{"compound": "InGa7P5As3", "space_group": "Pm", "method": "r²SCAN", "cell length a [Å]": 6.845, "b lattice parameter [Å]": 3.949, "c-axis lattice parameter [Å]": 13.11}
{"compound": "zircon (ZrSiO4)", "system": "C_Si, 12.5% C", "method": "HSE", "cell length a [Å]": 6.601, "c-axis lattice parameter [Å]": 5.900, "mean distance between the dopant and its 4 nearest neighbours [Å]": 1.408, "change in cell volume per atom [%]": -1.676}
{"compound": "CaCu2O3", "space_group": "Pmmn", "system": "Sb substituting for Cu, 1 in 16", "method": "r²SCAN", "cell length a [Å]": 4.142, "b lattice parameter [Å]": 10.15, "c-axis lattice parameter [Å]": 3.610, "mean distance between the dopant and its 4 nearest neighbours [Å]": 2.045, "change in cell volume per atom [%]": 3.589}
{"compound": "Y5S6", "space_group": "C2/m", "method": "r²SCAN", "cell length a [Å]": 6.767, "b lattice parameter [Å]": 11.70, "c-axis lattice parameter [Å]": 6.738}
{"compound": "GaBP2", "space_group": "P-4m2", "method": "r²SCAN", "cell length a [Å]": 3.488, "c-axis lattice parameter [Å]": 5.144}
{"compound": "Sc2FeC2", "space_group": "C2/m", "system": "Mn substituting for Fe, 1 in 6", "method": "GGA-PBEsol", "cell length a [Å]": 10.15, "b lattice parameter [Å]": 4.609, "c-axis lattice parameter [Å]": 6.198, "mean distance between the dopant and its 3 nearest neighbours [Å]": 1.825, "change in cell volume per atom [%]": 0.194}
{"compound": "GeSi11", "space_group": "C222", "system": "C substituting for Ge, 1 in 4", "method": "r²SCAN", "cell length a [Å]": 5.407, "b lattice parameter [Å]": 16.22, "c-axis lattice parameter [Å]": 5.409, "mean distance between the dopant and its 4 nearest neighbours [Å]": 1.999, "change in cell volume per atom [%]": -2.842}
{"compound": "Mg4CuGa", "space_group": "C2/c", "method": "r²SCAN", "cell length a [Å]": 7.956, "b lattice parameter [Å]": 12.24, "c-axis lattice parameter [Å]": 5.093, "theoretical density [g/cm³]": 3.303, "avg. NN distance rNN [Å]": 2.672, "β (conventional cell) [degrees]": 110.8}
{"compound": "TiPt4S3Se7", "space_group": "P3m1", "system": "P_S (site 1 of 3), 1 in 9", "method": "r2SCAN+D3(BJ)", "cell length a [Å]": 3.648, "c-axis lattice parameter [Å]": 26.77, "mean distance between the dopant and its 3 nearest neighbours [Å]": 2.375, "change in cell volume per atom [%]": -0.874}
{"compound": "Sr2PtH4", "space_group": "I4/mmm", "method": "r²SCAN", "cell length a [Å]": 3.829, "c-axis lattice parameter [Å]": 14.01}
{"compound": "Sn3Ge3Si2", "space_group": "Pmm2", "system": "Ga substituting for Sn (next to 4 Si), 1 in 12", "method": "r²SCAN", "cell length a [Å]": 4.122, "b lattice parameter [Å]": 4.208, "c-axis lattice parameter [Å]": 12.00, "mean distance between the dopant and its 4 nearest neighbours [Å]": 2.432, "change in cell volume per atom [%]": -1.613}
{"compound": "Mn2N", "space_group": "P-31m", "system": "O substituting for N (site 1 of 2), 1 in 9", "method": "r²SCAN", "cell length a [Å]": 4.887, "c-axis lattice parameter [Å]": 4.395, "mean distance between the dopant and its 6 nearest neighbours [Å]": 2.003, "change in cell volume per atom [%]": 1.520}
{"compound": "MgTe", "space_group": "R-3m", "method": "r2SCAN+D3(BJ)", "cell length a [Å]": 4.622, "c-axis lattice parameter [Å]": 21.32}
{"compound": "Ca2Pt7CuP3", "space_group": "I-4m2", "method": "r²SCAN", "cell length a [Å]": 4.036, "c-axis lattice parameter [Å]": 26.45}
{"compound": "AlB4N5", "space_group": "I-4", "method": "r²SCAN", "cell length a [Å]": 5.945, "c-axis lattice parameter [Å]": 3.793}
{"compound": "B2 CoSi", "system": "In_Co, 12.5% In", "method": "GGA-PBEsol", "cell length a [Å]": 2.837, "mean distance between the dopant and its 8 nearest neighbours [Å]": 2.615, "change in cell volume per atom [%]": 9.309}
{"compound": "Cu4MnTe4", "space_group": "I-42m", "method": "r²SCAN", "cell length a [Å]": 5.924, "c-axis lattice parameter [Å]": 12.00}
{"compound": "W3CrB4", "space_group": "P1", "system": "C_B (site 4 of 4), 1 in 16", "method": "r²SCAN", "cell length a [Å]": 3.089, "b lattice parameter [Å]": 3.082, "c-axis lattice parameter [Å]": 8.544, "mean distance between the dopant and its 2 nearest neighbours [Å]": 1.807, "change in cell volume per atom [%]": -0.316}
{"compound": "KFeFCl2", "space_group": "P4/mmm", "system": "O substituting for F, 1 in 6", "method": "r²SCAN", "cell length a [Å]": 5.057, "c-axis lattice parameter [Å]": 3.891, "mean distance between the dopant and its 2 nearest neighbours [Å]": 1.782, "change in cell volume per atom [%]": -0.908}
{"compound": "ordered In0.75Ga0.25P0.5As0.5", "space_group": "R3m", "system": "Sb_P (site 1 of 4), 1 in 12", "method": "r²SCAN", "cell length a [Å]": 4.188, "c-axis lattice parameter [Å]": 82.31, "mean distance between the dopant and its 4 nearest neighbours [Å]": 2.757, "change in cell volume per atom [%]": 1.387}
{"compound": "D019 Ti3In", "space_group": "P63/mmc", "experimental value": "a = 5.92 Å (D0_19 (Ni3Sn type), 298 K, X-ray diffraction)", "method": "r²SCAN", "cell length a [Å]": 5.901, "c-axis lattice parameter [Å]": 4.775}
{"compound": "Sb2AsS2", "space_group": "C2/m", "system": "Pd substituting for S (3-fold site), 1 in 12", "method": "r2SCAN+rVV10", "cell length a [Å]": 10.92, "b lattice parameter [Å]": 3.937, "c-axis lattice parameter [Å]": 12.40, "mean distance between the dopant and its 3 nearest neighbours [Å]": 2.670, "change in cell volume per atom [%]": -1.568}
{"compound": "C54 RuAl2", "system": "Sb_Ru, 1 in 8", "method": "r²SCAN", "cell length a [Å]": 4.709, "b lattice parameter [Å]": 8.141, "c-axis lattice parameter [Å]": 9.035, "mean distance between the dopant and its 10 nearest neighbours [Å]": 2.780, "change in cell volume per atom [%]": 5.011}
{"compound": "CaAg2In2", "space_group": "Fmmm", "method": "GGA-PBEsol", "cell length a [Å]": 6.084, "b lattice parameter [Å]": 6.102, "c-axis lattice parameter [Å]": 25.03}